Computed values

amorphous HfO<sub>2</sub> with 6.7 OH/nm², band of the O-H stretch of hydrogen-bonded OH bonded to two Hf (one mode per cell) at the reacting site after the step O-H* + SiMe3(NMe2) → O-SiMe3* + HNMe2, slab model with a cell area of 1.2 nm² | rev-vdW-DF2 (remark: such values missed their lab check in r2SCAN+rVV10; one small patch, and a learned potential made the glass; the product may have lower forms) | harmonic vibrational wavenumber ν̃ 3253 cm⁻¹